Computed values

Within HSE, Si dangling-bond defect of the Si_2O≡Si type near the interface of SiO2 on Si(001) (1.2 Å into the Si from interface 1, total charge +1, reaction: Si-H + H on an anion → bare Si + H2) (remark: one path at one site in one model; the reactants have a lower arrangement; this method missed its lab check) is found to have an initial-state energy relative to the isolated neutral dangling bond, gas-phase H2 and a hole at the Si valence-band maximum of -0.67 eV.